Computed values

hexagonal AgCoO2(0001)/paraelectric BaAl2O4(0001) interface by r²SCAN+rVV10 => interface dipole 2.33 eV
two-layer pseudowollastonite (CaO3Si), missing O atom, site 8f at 0.23 0.4 0.39 by DD-RSH-CAM (remark: further charges may be stable) => transition level above valence band (+2/+1) 4.12 eV, transition level below conduction band (+2/+1) 4.80 eV
BiAl(BO3)2 (C2), at 300 K by r2SCAN meta-GGA => lattice thermal conductivity (a) 5.7 W/(m K), lattice thermal conductivity (b) 1.9 W/(m K), lattice thermal conductivity (c) 4.0 W/(m K)
AuCuSi (Fmmm), 197Au Mössbauer resonance by r2SCAN meta-GGA => quadrupole splitting (Au) 2.87 mm/s, field gradient Vzz (Au) 27.0 ×10²¹ V/m², field gradient's asymmetry (Au) 0.17
Al2MnTi6 (P-62m) by r2SCAN meta-GGA => Curie Weiss temperature 7.3 K
AgCo2Sc5 (I4/mcm) by r2SCAN meta-GGA => mean spins by Hirshfeld partitioning (Co) 0.59 μB
Al2AuRu (P4/mmm) by r2SCAN meta-GGA => field gradient Vzz (Au) -21.7 ×10²¹ V/m², field gradient's asymmetry (Au) 0.00
theta-Al2O3, pair made of a Si-on-Al substitution and a missing O atom by HSE06 hybrid DFT (remark: some electrons of Si_Al–v_O(-4) may be the host's own; Si_Al–v_O(-4) may not be converged; shallow levels aren't counted) => lowest stable charge -4 e
Rb3In3RhO8 (R-3m) by r²SCAN shifted to the HSE06 gap => computed onset above band gap 0.54 eV, onset of direct absorption at 10 per μm 2.94 eV, direct absorption at 589 nm 1.9 per μm, efficiency of an ideal solar cell 0.5 μm thick by direct absorption 11.3 %
AgAu2Ba8Ir (P2/m) by r2SCAN meta-GGA => elastic constant (C35) 0.1 GPa
CuPuSnS3 (P21/m) by r2SCAN meta-GGA => energy above hull 48 meV/atom
P-4m2 CdZnTe2(100) [zincblende (110)] on Pnma Bi2S3(100) by r²SCAN+rVV10 with HSE06 band edges => conduction offset (film less substrate) 0.98 eV
CrP2V (Pmc21) by r²SCAN + spin-orbit coupling => magnetic anisotropy constant 0.063 MJ/m³, magnetic anisotropy energy 0.011 meV per magnetic atom
GaC4N2H4Cl3 (C2/c), hole-type charge carriers by HSE06 + spin-orbit coupling => Seebeck coefficient at 600 K (doping 1e+18 per cm³) 804 μV/K, Seebeck coefficient at 600 K (doping 1e+19 per cm³) 606 μV/K, Seebeck coefficient at 600 K (doping 1e+20 per cm³) 407 μV/K, Seebeck coefficient at 600 K (doping 1e+21 per cm³) 209 μV/K
Re2SbO6 (C2/c), electrons by HSE06 + spin-orbit coupling => Seebeck coefficient at 600 K (doping 1e+18 per cm³) -6 μV/K, Seebeck coefficient at 600 K (doping 1e+19 per cm³) -6 μV/K, Seebeck coefficient at 600 K (doping 1e+21 per cm³) -3 μV/K
CdHgSTe (R3m) by HSE06 + spin-orbit coupling => undoped Seebeck coefficient (300 K) -13 μV/K, undoped Seebeck coefficient (600 K) -19 μV/K
SrRhIrGe2 (P4/nmm), 193Ir Mössbauer spectrum by r2SCAN meta-GGA => quadrupole splitting (Ir) -1.60 mm/s, field gradient Vzz (Ir) -10.3 ×10²¹ V/m², field gradient's asymmetry (Ir) 0.00
Fd-3m ZrW2(100) on I41md TaAs(001) by r²SCAN+rVV10 => work of separation 3.28 J/m², contact potential -0.20 eV
Sr3Os2O10 (C2/m), 189Os Mössbauer spectrum by r2SCAN meta-GGA => quadrupole coupling (Os) 12.89 mm/s, field gradient Vzz (Os) 18.1 ×10²¹ V/m², field gradient's asymmetry (Os) 0.68
AuMgZr2 (P4mm), 197Au Mössbauer resonance by r2SCAN meta-GGA => quadrupole splitting (Au) -0.78 mm/s, field gradient Vzz (Au) -7.37 ×10²¹ V/m², field gradient's asymmetry (Au) 0.00
BaFeO6Te (P312) by r²SCAN+U shifted to the HSE06 gap => direct absorption at 589 nm 8.3 per μm
RbPbIrBr6 (P-31c) by r²SCAN+rVV10 => field gradient Vzz (Ir) 1.74 ×10²¹ V/m², field gradient's asymmetry (Ir) 0.00, quadrupole coupling size (Ir) 34.2 MHz, highest NQR line (Ir) 17.1 MHz
Y2Mo4O15 (P21/c), holes by r²SCAN + spin-orbit coupling (remark: The holes are so heavy that they may hop rather than move in bands, which the calculation assumes) => highest power factor over relaxation time (600 K) 5.7 ×10¹⁰ W/(m K² s), highest power factor over relaxation time (900 K) 5.8 ×10¹⁰ W/(m K² s)
rhombohedral AlLaO3, pair made of a Mg-on-Al substitution and a missing Al atom by r2SCAN meta-GGA (remark: the host may rearrange around Mg_Al–v_Al(0); a level of Mg_Al–v_Al may be missing) => transition level above valence band (0/-2) 0.53 eV
GdAlO3 (R-3c) by r²SCAN + spin-orbit coupling => orbital moments (spins along c, Gd) 0.014 μB, orbital moments (spins along a, Gd) 0.015 μB
IrLa2Ni3Si4 (P4mm), 193Ir Mössbauer resonance by r2SCAN meta-GGA => quadrupole splitting (Ir) -0.75 mm/s, field gradient Vzz (Ir) -4.85 ×10²¹ V/m², field gradient's asymmetry (Ir) 0.00
FeSbTe (Pmn21) by r²SCAN + spin-orbit coupling => magnetic anisotropy constant 0.45 MJ/m³, magnetic anisotropy energy 0.18 meV per magnetic atom
SrHgRe2O8 (C2/m) by r²SCAN+rVV10 => field gradient Vzz (Hg) 1.42 ×10²¹ V/m², field gradient's asymmetry (Hg) 0.15
monoclinic O4WZn, Zn interstitial by DD-RSH-CAM (remark: further charges may be stable) => transition level above valence band (+1/0) 4.36 eV, transition level below conduction band (+1/0) 1.13 eV
Cr2O6Pd (Pnnm) by r²SCAN + spin-orbit coupling => magnetic anisotropy constant 0.29 MJ/m³, magnetic anisotropy energy 0.084 meV per magnetic atom
Cu3Ni(OH)6Cl2 (R-3m), at 300 K by r²SCAN+U => tunnelling percent of conductivity 5
t-AlF3, Cl-on-F substitution, site 8j at 0.12 0.12 0.09, in the growth that favours it most by r²SCAN with HSE06 band edges => formation energy with Fermi level in mid gap 0.23 eV